Compound, System, Functional, Remark, Result
monoclinic HfO2, "barium incorporated on the hafnium sublattice adjacent to titanium incorporated on the hafnium sublattice, minimum-energy configuration at every charge state", DD-r²SCAN, not checked against measurements, "(2−/3−) charge transition level above the VBM 4.87 eV; dε(-2/-3)/dP, referenced to the VBM 22 meV/GPa; pressure coefficient of the energy separation from the (-2/-3) level up to the CBM -14 meV/GPa"
Si-I, "fluorine at an interstitial site adjacent to oxygen at an interstitial site, net spin moment: 1 μB for charge 0, 0 μB for charge -1, metastable defect configuration for charge 0", r2SCAN, one charge is never the lowest (negative U); this method missed its lab check, acceptor ionization energy (0/−) 0.07 eV; (0/−) charge transition level below the CBM 0.70 eV